{"compound": "AgBe2Cl6", "space_group": "C2/c", "method": "DFT (r2SCAN)", "heat of formation [eV/atom]": -1.21}
{"compound": "Na2Mn2SnS6", "space_group": "C2/m", "method": "DFT (r2SCAN)", "heat of formation [eV/atom]": -0.97}
{"compound": "Br2PbSe6", "space_group": "C2/m", "method": "r2SCAN+rVV10", "heat of formation [eV/atom]": -0.29}
{"compound": "BiCaFO2", "space_group": "P21/m", "method": "DFT (r2SCAN)", "heat of formation [eV/atom]": -2.54}
{"compound": "ordered LaSb0.8As0.2", "space_group": "I4/mmm", "method": "r2SCAN+rVV10", "heat of formation [eV/atom]": -1.56}
{"compound": "BiMnGeO5", "space_group": "C2/c", "method": "r2SCAN+U", "heat of formation [eV/atom]": -1.80}
{"compound": "Au2Ga2LaMg", "space_group": "P-3m1", "method": "DFT (r2SCAN)", "heat of formation [eV/atom]": -0.71}
{"compound": "Br9Cs3In2Pu", "space_group": "C2/m", "method": "r2SCAN+rVV10", "heat of formation [eV/atom]": -1.61}
{"compound": "AlGa8", "space_group": "I4/mmm", "method": "DFT (r2SCAN)", "heat of formation [eV/atom]": 0.15}
{"compound": "Ag2AlCuSe4", "space_group": "I-4", "method": "DFT (r2SCAN)", "heat of formation [eV/atom]": -0.38}
{"compound": "Y2NiGa10", "space_group": "I4/mmm", "method": "DFT (r2SCAN)", "heat of formation [eV/atom]": -0.42}
{"compound": "CuLaO3", "space_group": "P21/c", "method": "DFT (r2SCAN)", "heat of formation [eV/atom]": -2.14}
{"compound": "Br4Mn", "space_group": "C2/c", "method": "r2SCAN+U+rVV10", "heat of formation [eV/atom]": -0.59}
{"compound": "Ca2Ge2Pd", "space_group": "C2/m", "method": "DFT (r2SCAN)", "heat of formation [eV/atom]": -0.80}
{"compound": "AlB2-type B2U", "method": "DFT (r2SCAN)", "heat of formation [eV/atom]": -0.60, "experiment": "formation enthalpy = -39.3 kcal/mol (298 K)"}
{"compound": "C6H4ClNO3", "space_group": "P21/c", "method": "r2SCAN+rVV10", "heat of formation [eV/atom]": -0.48}